Task: estimate the r2SCAN result for Ti substituting for In in BiInO3 (Pnma) (1 in 8).
Answer: net magnetic moment of the simulation cell (spin only) 1 μB and largest atomic spin magnetic moment 0.729 μB

Q: What does optB86b-vdW give for Sb substituting for Si (site 1 of 2) in LaYSiO5 (Pc) (1 in 4)?
A: The net magnetic moment of the simulation cell (spin only) is 1 μB and the largest atomic spin magnetic moment is 0.193 μB.

Q: What does PBEsol give for a Hg$_\text{Tl}$ center (3-fold site) in Tl$_3$NbO$_4$ (Imm2) (1 of 12 replaced)?
A: The net magnetic moment of the simulation cell (spin only) is 1 μB and the largest atomic spin magnetic moment is 0.182 μB.

Task: estimate the PBEsol result for a Cr$_\text{Sn}$ center in ilmenite CdSnO$_3$ (R$\bar{3}$) (1 of 8 replaced).
Answer: net magnetic moment of the simulation cell (spin only) 1.926 μB and largest atomic spin magnetic moment 1.672 μB

Q: What does HISS give for a Cd$_\text{V}$ center in FeV$_2$O$_4$ (Fd$\bar{3}$m) (1 of 8 replaced)?
A: The net magnetic moment of the simulation cell (spin only) is 3 μB and the largest atomic spin magnetic moment is 3.996 μB.

Task: estimate the TASK result for a Vac$_\text{Rb}^{0}$ center in RbBC$_4$N$_4$ (I4$_1$/a) (40-atom simulation cell).
Answer: net magnetic moment of the simulation cell (spin only) 1 μB and largest atomic spin magnetic moment 0.055 μB

Task: estimate the PBEsol result for vanadium at the W position in a sheet of Ag$_2$WSe$_4$ (1 of 4 replaced) (remark: doubtful).
Answer: net magnetic moment of the simulation cell (spin only) 0.499 μB and largest atomic spin magnetic moment 0.050 μB

Q: What does BEEF-vdW give for a B$_\text{Sn}$ center in cubic BaSnO$_3$ (1 of 8 replaced) (remark: doubtful: the cell isn't fully relaxed)?
A: The net magnetic moment of the simulation cell (spin only) is 0.000 μB and the largest atomic spin magnetic moment is 0.000 μB.

Task: estimate the vdW-DF2 result for a Vac$_\text{Mg}^{0}$ center in MgZn$_5$O$_6$ (P$\bar{4}$m2) (48-atom simulation cell) (remark: doubtful: the moment doesn't fit the electron count, so bands are partly filled on this k-mesh).
Answer: net magnetic moment of the simulation cell (spin only) 1.882 μB and largest atomic spin magnetic moment 0.310 μB

Q: What does PBEsol give for As substituting for S in Rb2Cu2STe (Amm2) (1 in 6)?
A: The net magnetic moment of the simulation cell (spin only) is 1 μB and the largest atomic spin magnetic moment is 0.178 μB.

Task: estimate the r2SCAN+rVV10 result for a Vac$_\text{F}^{0}$ center (site 2 of 3) in Mn$_3$ZnF$_8$ (C222) (36-atom simulation cell) (remark: not the ground state).
Answer: net magnetic moment of the simulation cell (spin only) 44 μB and largest atomic spin magnetic moment 4.444 μB

Task: estimate the PBEsol result for a Sb$_\text{Ag}^{0}$ center in Fr$_3$K$_2$AgSb$_2$ (R$\bar{3}$m) (32-atom simulation cell) (remark: doubtful: the moment doesn't fit the electron count, so bands are partly filled on this k-mesh).
Answer: net magnetic moment of the simulation cell (spin only) 1.256 μB and largest atomic spin magnetic moment 0.141 μB

Task: estimate the rev-vdW-DF2 result for a Te$_\text{I}$ center (site 2 of 3) in GeI$_2$ (R$\bar{3}$m) (x_Te = 16.7%) (remark: doubtful).
Answer: net magnetic moment of the simulation cell (spin only) 0.264 μB and largest atomic spin magnetic moment 0.058 μB

Q: What does HSE06 give for a C$_\text{N}$ center (next to 2 In, 2 Sc and 2 Y) in YSc$_4$In$_3$N$_8$ (C2/m) (1 of 16 replaced)?
A: The net magnetic moment of the simulation cell (spin only) is 1 μB.

Q: What does N12 give for a Cr$_\text{Te}$ center (4-fold site) in Ga$_2$Te$_5$ (I4/m) (1 of 20 replaced)?
A: The net magnetic moment of the simulation cell (spin only) is 4.001 μB and the largest atomic spin magnetic moment is 3.651 μB.

Task: estimate the PBEsol result for a Mo$_\text{Ta}$ center in K$_2$TaNbO$_6$ (Cm) (1 of 4 replaced) (remark: doubtful).
Answer: net magnetic moment of the simulation cell (spin only) 0.297 μB and largest atomic spin magnetic moment 0.089 μB

Task: estimate the r2SCAN+rVV10 result for a Mn$_\text{Bi}$ center in Bi$_2$Ge$_3$O$_9$ (P6$_3$/m) (1 of 4 replaced).
Answer: net magnetic moment of the simulation cell (spin only) 4 μB and largest atomic spin magnetic moment 3.308 μB

Q: What does r2SCAN give for a Sb$_\text{Ge}$ center (site 2 of 2) in Co$_2$Ge$_3$O$_8$ (C2/m) (1 of 6 replaced)?
A: The net magnetic moment of the simulation cell (spin only) is 11.09 μB and the largest atomic spin magnetic moment is 2.499 μB.

Task: estimate the r2SCAN+rVV10 result for As substituting for S (site 1 of 3) in HfSnS3Se (P-1) (1 in 12).
Answer: net magnetic moment of the simulation cell (spin only) 0.972 μB and largest atomic spin magnetic moment 0.347 μB

Q: What does r2SCAN+rVV10 give for Cl substituting for O in Sr2CoNbO6 (Fm-3m) (1 in 24)?
A: The net magnetic moment of the simulation cell (spin only) is 15 μB and the largest atomic spin magnetic moment is 2.962 μB.

Task: estimate the PBEsol result for a Vac$_\text{As}^{0}$ center (site 1 of 4) in Ga$_7$AlP$_4$As$_4$ (R3m) (48-atom simulation cell) (remark: doubtful).
Answer: net magnetic moment of the simulation cell (spin only) 0.500 μB and largest atomic spin magnetic moment 0.052 μB

Q: What does r2SCAN+rVV10 give for Fe substituting for Rh in K4RhO5 (I4) (1 in 4)?
A: The net magnetic moment of the simulation cell (spin only) is 13 μB and the largest atomic spin magnetic moment is 2.206 μB.

Task: estimate the r2SCAN+D3(BJ) result for a F$_\text{i}^{0}$ center in CsSc$_2$F$_7$ (Cmmm) (30-atom simulation cell).
Answer: net magnetic moment of the simulation cell (spin only) 1 μB and largest atomic spin magnetic moment 0.489 μB

Task: estimate the MS1 result for Ba incorporated on the K sublattice (next to 3 Bi and 6 K) in RbK₂Bi (P-6m2) (1 in 12) (remark: doubtful: the moment doesn't fit the electron count, so bands are partly filled on this k-mesh).
Answer: net magnetic moment of the simulation cell (spin only) 0.750 μB and largest atomic spin magnetic moment 0.034 μB

Task: estimate the r2SCAN+rVV10 result for a neutral Si vacancy (site 4 of 9) in Sn7Si9 (Cm) (48-atom cell) (remark: doubtful: a label or description may not fit the structure that was computed).
Answer: net magnetic moment of the simulation cell (spin only) 0.379 μB and largest atomic spin magnetic moment 0.069 μB

Task: estimate the HLE16 result for Sb substituting for S in Mg5SSe4 (Immm) (1 in 7).
Answer: net magnetic moment of the simulation cell (spin only) 0.997 μB and largest atomic spin magnetic moment 0.323 μB

Task: estimate the r2SCAN result for a Ni$_\text{Li}$ center in Li$_2$CuAsS$_4$ (I$\bar{4}$2m) (1 of 8 replaced).
Answer: net magnetic moment of the simulation cell (spin only) 1 μB and largest atomic spin magnetic moment 0.871 μB

Task: estimate the vdW-DF2 result for a Vac$_\text{Fr}^{0}$ center (8-fold site) in Fr$_2$AsP$_2$ (Fmmm) (30-atom simulation cell) (remark: doubtful: the moment doesn't fit the electron count, so bands are partly filled on this k-mesh).
Answer: net magnetic moment of the simulation cell (spin only) 0.548 μB and largest atomic spin magnetic moment 0.026 μB

Task: estimate the sX-LDA result for a S$_\text{N}$ center in MnN (I4/mmm) (1 of 16 replaced) (remark: doubtful: the result may have an error that comes from the set-up or the analysis).
Answer: net magnetic moment of the simulation cell (spin only) 0.433 μB

Q: What does TASK give for a Cd$_\text{La}$ center (site 1 of 2) in cubic La$_2$O$_3$ (Ia$\bar{3}$) (1 of 16 replaced)?
A: The net magnetic moment of the simulation cell (spin only) is 0.995 μB and the largest atomic spin magnetic moment is 0.124 μB.

Task: estimate the PBEsol result for Cd substituting for In (next to 6 Cu) in CoCuIn2 (P6/mmm) (1 in 18) (remark: doubtful).
Answer: net magnetic moment of the simulation cell (spin only) 9.08 μB

Task: estimate the r2SCAN result for a Vac$_\text{Ca}^{0}$ center in LiCaN (P4$_2$/mmc) (24-atom simulation cell) (remark: doubtful).
Answer: net magnetic moment of the simulation cell (spin only) 2 μB